Simulation summary

CsVI3 (P6_3/mmc, no. 194) by RPBE → magnetic moment per atom 0.60 μ_B/atom
GaSe, isolated sheet, two layers, parallel, Se over Se by PBEsol+D3(BJ) → interlayer binding energy of the bilayer 0.355 J/m^2
PtAu (P-6m2, no. 187) by PET-OMat-S (machine-learned potential) → V/N 16.7 Å³ per atom
TaNbSe2Te2 (P3m1) by rVV10 (remark: doubtful: the average over energy may be far from the value at the Fermi level itself, and can even change the other way) → density of states N(E) averaged over approximately E_F ± 0.4 eV 0.733 states/eV per atom